Simulation summary

[r2SCAN+D3(BJ)] CdMgO3Zn (space group P3m1, no. 156), N dopant on an O site (NO) (site 5 of 6), on 1 of 18 sublattice sites: net spin moment of the cell = 1 μB, largest spin moment on one atom = 0.563 μB
[PBEsol] MgN2Si (space group P3m1, no. 156), S dopant on a N site (SN) (3-fold site), on 1 of 18 sublattice sites (remark: doubtful): net spin moment of the cell = 0.334 μB, largest spin moment on one atom = 0.011 μB
[WC] AlInO3 (space group R32, no. 155), N dopant on an O site (NO) (next to 2 Al and 2 In), 16.7% N doping: net spin moment of the cell = 1 μB, largest spin moment on one atom = 0.262 μB
[PBE] O5Ta2 (space group Pmmn, no. 59), N dopant on an O site (NO) (site 3 of 3), 5% N doping: net spin moment of the cell = 1.009 μB, largest spin moment on one atom = 0.464 μB